{"compound": "tetragonal MgSc2SiN4", "space_group": "I-42m", "method": "mBJ", "hole mass (harmonic mean over directions) [m_e]": 3.024}
{"compound": "triclinic C18H12Br4", "space_group": "P-1", "method": "HSE06+D3", "calculated smallest direct gap [eV]": 2.200}